| compound | case | theory | remark | result |
|---|---|---|---|---|
| bare TiN(100) | reaction MoO2Cl2 → MoO2Cl* + Cl* at a full inhibitor layer of hexanethiol (bound by HexSH → C6H13S* + ½ H2; 5.6 per nm²), 1.78 nm² cell, gas at 10 Pa | transition-state theory on optB88-vdW//r2SCAN+rVV10 | not checked against measurements; from a constrained structure, not a true saddle; its electronic state is in doubt; the inhibitors move aside, over an unknown barrier; the top may be a constrained point on the way into the layer; with estimated vibrations | log10 k_fwd (k_fwd in s⁻¹, adsorbed reactant) at 400 °C -4.1 |
| a-SiO2 (4.1 OH/nm²) | reaction O-H* + RuO4 → O-RuO3(OH)* at a full inhibitor layer of butylphosphonic acid (bound by BuPO3H2 + OH* → PC4H10O3* + H2O; 3.4 per nm²), less one molecule per cell,, 1.45 nm² surface unit cell, gas-phase pressure of 10 Pa | transition-state theory on HSE06-D3(BJ)//r2SCAN+rVV10 | not checked against measurements; an unconfirmed saddle; one patch of a glass that a learned potential made; the slab has a lower form; with estimated vibrations | log10 k_fwd (k_fwd in s⁻¹, adsorbed reactant) at 250 °C -2.9 |